DFT results

Q: What does DFT (r2SCAN) give for La3BN4 (Pna21, no. 33)?
A: The E_f is -1.52 eV/atom.

Q: What does r²SCAN+U+rVV10 give for FeAgOBr2 (Pca21, no. 29)?
A: The E_f is -0.82 eV/atom.